hcp elemental magnesium (space group P63/mmc) (uniaxially strained by +2.25% along [11-20]) was studied in MACE-MPA-0 (machine-learned potential), where its energy relative to the unstrained cell equals 1.494 meV/atom and its uniaxial stress, positive in tension equals 0.890 GPa. Ga4TeSeS2 (space group P3m1) (uniaxially strained by -1% along [1-100]) was studied in PBE+D3(BJ), where its energy relative to the unstrained cell equals 0.716 meV/atom and its uniaxial stress, positive in tension equals -0.854 GPa. Within PET-OMAD-S (machine-learned potential), Lu2CoAl8 (space group P4/mmm) (sheared by +2.25% between the [100] and [001] axes) is found to have an energy relative to the unstrained cell of 1.717 meV/atom and a shear stress of 1.431 GPa. Within Stillinger-Weber (force field), zinc blende ZnS (space group F-43m) (+3% (001) biaxial strain, out-of-plane dimension fixed) is found to have an energy relative to the unstrained cell of 16.63 meV/atom and a mean in-plane stress, positive in tension of 4.348 GPa. Within PET-OMat-S (machine-learned potential), Ba2TiSnO6 (space group Fm-3m) (ε_biax = +2.4% in the (001) plane) is found to have an energy relative to the unstrained cell of 12.71 meV/atom and a mean in-plane stress, positive in tension of 5.876 GPa. Within PBEsol, Ge5SiN8 (space group Pm) (-3.6% (001) biaxial strain, out-of-plane dimension fixed) is found to have an energy relative to the unstrained cell of 48.28 meV/atom and a mean in-plane stress, positive in tension of -18.85 GPa. Within PET-OMat-S (machine-learned potential), InGaAlN3 (space group P3m1) (ε_biax = +0.75% in the (0001) plane) is found to have an energy relative to the unstrained cell of 1.466 meV/atom and a mean in-plane stress, positive in tension of 2.351 GPa. Within r²SCAN, NaCdSb (space group Pnma) (ε_biax = -2.4% in the (100) plane) is found to have an energy relative to the unstrained cell of 9.267 meV/atom and a mean in-plane stress, positive in tension of -2.392 GPa. CuH (space group P63mc) (+2% biaxial strain in the (10-10) plane) was studied in PBEsol, where its energy relative to the unstrained cell equals 2.524 meV/atom and its mean in-plane stress, positive in tension equals 2.843 GPa. Within PBE+D3(BJ), HfSn3S3Se5 (space group Pm) (-2.25% (001) biaxial strain, out-of-plane dimension fixed) is found to have an energy relative to the unstrained cell of 11.44 meV/atom and a mean in-plane stress, positive in tension of -3.432 GPa. A two-dimensional structure of Mo2SeTe3 (uniaxial ε = +0.5% along the shortest lattice translation) was studied in PET-OMAD-S (machine-learned potential), where its energy relative to the unstrained cell equals 0.294 meV/atom and its uniaxial stress, positive in tension equals 0.506 N/m. HgZnTe2 (space group R3m) (+2.4% (0001) biaxial strain, out-of-plane dimension fixed) was studied in Stillinger-Weber (force field), where its energy relative to the unstrained cell equals 12.63 meV/atom and its mean in-plane stress, positive in tension equals 2.617 GPa. Cr3MnSi4 (space group R3) (ε_biax = +0.8% in the (0001) plane) was studied in MACE-MPA-0 (machine-learned potential), where its energy relative to the unstrained cell equals 1.834 meV/atom and its mean in-plane stress, positive in tension equals 2.922 GPa. HfSSe (space group P21/m) (uniaxially strained by -0.8% along [001]) was studied in LDA, where its energy relative to the unstrained cell equals 0.727 meV/atom and its uniaxial stress, positive in tension equals -1.040 GPa. Nb4AsP3 (space group C2) (+1.6% (001) biaxial strain, out-of-plane dimension fixed) was studied in PBEsol, where its energy relative to the unstrained cell equals 11.46 meV/atom and its mean in-plane stress, positive in tension equals 7.149 GPa. Within PET-OMAD-S (machine-learned potential), HgPbO3 (space group R32) (+2% biaxial strain in the (0001) plane, other dimensions held) is found to have an energy relative to the unstrained cell of 10.61 meV/atom and a mean in-plane stress, positive in tension of 5.589 GPa. Within r²SCAN, LiAg2Al (space group P4/mmm) (ε_biax = +1.5% in the (001) plane) (remark: doubtful) is found to have an energy relative to the unstrained cell of 2.653 meV/atom. Y3ScSi6N8O6 (space group Cm) (uniaxially strained by -0.5% along [100]) was studied in SevenNet-0 (machine-learned potential), where its energy relative to the unstrained cell equals 0.231 meV/atom and its uniaxial stress, positive in tension equals -1.221 GPa. Within PBEsol, MgLa2TiO6 (space group P21/c) (-1.6% uniaxial strain along [100]) is found to have an energy relative to the unstrained cell of 2.142 meV/atom and a uniaxial stress, positive in tension of -3.450 GPa. InGa2Bi3 (space group I-4m2) (+3% biaxial strain in the (001) plane) was studied in PET-OMAD-S (machine-learned potential), where its energy relative to the unstrained cell equals 7.779 meV/atom and its mean in-plane stress, positive in tension equals 1.210 GPa. rhombohedral silver bismuth diselenide (uniaxially strained by -1.5% along [0001]) was studied in PBE, where its energy relative to the unstrained cell equals 0.721 meV/atom and its uniaxial stress, positive in tension equals -0.597 GPa. Ge2SbAuTe5 (space group P3m1) (ε_biax = -2% in the (0001) plane) was studied in PET-OMat-S (machine-learned potential), where its energy relative to the unstrained cell equals 3.697 meV/atom and its mean in-plane stress, positive in tension equals -1.105 GPa. Within PBE, Hf2SnSiO8 (space group I-4m2) (ε_biax = -1.5% in the (001) plane) is found to have an energy relative to the unstrained cell of 6.295 meV/atom and a mean in-plane stress, positive in tension of -5.360 GPa. hexagonal tungstia (space group P6/mmm) (uniaxially strained by -0.5% along [11-20]) was studied in MACE-MPA-0 (machine-learned potential), where its energy relative to the unstrained cell equals 0.381 meV/atom and its uniaxial stress, positive in tension equals -1.552 GPa. A two-dimensional structure of carbon (under an in-plane biaxial strain of +3.2%) was studied in PET-OMat-S (machine-learned potential), where its energy relative to the unstrained cell equals 63.67 meV/atom and its mean in-plane stress, positive in tension equals 11.20 N/m. A two-dimensional structure of germanium monophosphide (under an in-plane biaxial strain of -1%) was studied in PET-OMAD-S (machine-learned potential), where its energy relative to the unstrained cell equals 1.811 meV/atom and its mean in-plane stress, positive in tension equals -0.940 N/m. Within rigid-ion Morse (force field), Mg2SnGeO6 (space group Cm) (ε_biax = +1.6% in the (100) plane) is found to have an energy relative to the unstrained cell of 3.586 meV/atom and a mean in-plane stress, positive in tension of 2.945 GPa. Within PBE+D3(BJ), alpha-calcium pentafluoroaluminate (sheared by +1.5% between the [001] and [010] axes) is found to have an energy relative to the unstrained cell of 0.537 meV/atom and a shear stress of 0.851 GPa. stannite CZGeSe (space group I-42m) (+3% (001) biaxial strain, out-of-plane dimension fixed) was studied in PET-OMAD-S (machine-learned potential), where its energy relative to the unstrained cell equals 16.10 meV/atom and its mean in-plane stress, positive in tension equals 3.768 GPa. MoSSe (space group P3m1) (ε_biax = +1.5% in the (0001) plane) was studied in PBE+D3(BJ), where its energy relative to the unstrained cell equals 5.831 meV/atom and its mean in-plane stress, positive in tension equals 3.533 GPa. Within PBEsol, PbSn4S5 (space group I4/mmm) (+1.6% biaxial strain in the (001) plane) is found to have an energy relative to the unstrained cell of 5.796 meV/atom and a mean in-plane stress, positive in tension of 2.378 GPa. Within PBE, a two-dimensional structure of Bi2InSbTe6 (under an in-plane biaxial strain of +1%) is found to have an energy relative to the unstrained cell of 1.107 meV/atom and a mean in-plane stress, positive in tension of 0.639 N/m.